Calculated properties

crystal	symmetry	case	method	remark	result	observed
sodium hydroselenide	P21/m	-	DFT-LDA	-	volume per atom 17.6 Å³/atom	-
Al7P2Bi3Sb2	R3m	-	B3PW91	-	theoretical direct gap E_g,dir 0.572 eV	-
Ni4FeMn	Pmmm	-	r2SCAN meta-GGA	-	mean density of states in a window of roughly ±0.4 eV centred on E_F 0.789 states/eV per atom; spin polarization P close to the Fermi level -54.76 %; maximum zone-centre phonon frequency ω_max of the modelled cell 334.9 cm-1; maximum spin magnetic moment on a single atom 3.614 μ_B	-
alpha-cristobalite germanium(IV) oxide	P41212	-	DFT (PBEsol)	-	lowest Γ-point phonon frequency excluding acoustic modes (imaginary reported as negative) 69.55 cm-1	-
AlGaZnSO3	P1	-	HISS	-	v_L (polycrystal) 6.257 km/s; polycrystalline transverse sound velocity 3.325 km/s; Debye temperature derived from elastic moduli 458.0 K	-
hexagonal trisodium antimonide	P63/mmc	external pressure of 8 GPa	rSCAN	-	theoretical energy band gap 1.63 eV	Na3Sb (hexagonal, Na3As type, P63/mmc): band gap = 1.1 eV (n-type)
LaK2RbBr6	R3	under biaxial strain of -1% in the (0001) plane	HSE06 hybrid DFT	-	theoretical direct gap E_g,dir 5.816 eV	-
PoGa2Te4	I4/m	-	DFT-LDA	without LO-TO splitting	top zone-centre optical mode 232 cm-1	-